Formula, System, Method, Remark, "Specific surface energy (mean of both faces, relative to the crystal and free O2 at 0 K) [J/m²]", E_rel w.r.t. monoclinic P21/c bulk and O2(g) at 0 K [meV per cation], "Energy change on O2 uptake by the bare film to form peroxide, per oxygen atom added (negative if favored) [eV]", Shift in bulk-based ionization potential from the bare-slab value (averaged over both surfaces) [eV]
a free-standing (111) film of 5 cation layers cut from monoclinic (P21/c) ZrO2, with 1 × (O added as a peroxide) on each face per 49 Å² cell, one-shot HSE06 on r²SCAN+rVV10 orbitals and geometries, not checked against measurements, 1.39, 427.6, 0.445, 0.25